First-principles data

1. SnGe$_2$O$_6$ (Ima2, orthorhombic): r2SCAN hole effective mass m$_h$* harmonically averaged over directions 4.346 mₑ